Simulation summary

Task: estimate the DFT (PBE) result for ordered Ga0.5Al0.5N (space group Cm).
Answer: mean electron mass 0.23 m_e

Q: What does DFT (LDA) give for Na2Zn3Te4 (space group P-43m) (-0.5% biaxial strain in the (111) plane)?
A: The mean electron mass is 0.09 m_e.

Q: What does SCAN give for BaPbZr2O6 (space group Amm2) (at 9 GPa) (remark: doubtful)?
A: The mean electron mass is 0.94 m_e.

Q: What does PW91 give for α-quartz SiO2 (space group P3121) (-1.2% biaxial strain in the (0001) plane)?
A: The mean electron mass is 0.64 m_e.
In the lab, SiO2 (amorphous) shows an electron mass of 0.5 m_e (film, tunnelling effective mass, thermally grown thin oxide, Fowler-Nordheim tunnelling).

Task: estimate the DFT (r2SCAN) result for Bi2LuO4Cl (space group P4/mmm).
Answer: mean electron mass 0.28 m_e

Q: What does PBE+D3(BJ) give for Se (space group P3_121) (+0.75% biaxial strain in the (0001) plane)?
A: The mean electron mass is 0.10 m_e.

Q: What does DFT (PBE) give for Tl2Te5 (space group I4/m) (remark: doubtful: the gap is so narrow that the bands may be inverted)?
A: The mean electron mass is 0.25 m_e.

Q: What does DFT (PBEsol) give for a sheet of Sb2S3?
A: The mean electron mass is 0.20 m_e.

Q: What does optB88-vdW give for In3GaSe3S (space group P3m1)?
A: The mean electron mass is 0.10 m_e.

Q: What does PBE+D3(BJ) give for ordered In0.5Ga0.5S (space group P-6m2) (+1% biaxial strain in the (0001) plane)?
A: The mean electron mass is 0.15 m_e.

Task: estimate the GLLB-SC result for Na2GeO3 (space group Cmc21) (+3% biaxial strain in the (001) plane, other dimensions held).
Answer: mean electron mass 0.55 m_e

Q: What does DFT (PBE) give for HfSi2O6 (space group C222)?
A: The mean electron mass is 0.58 m_e.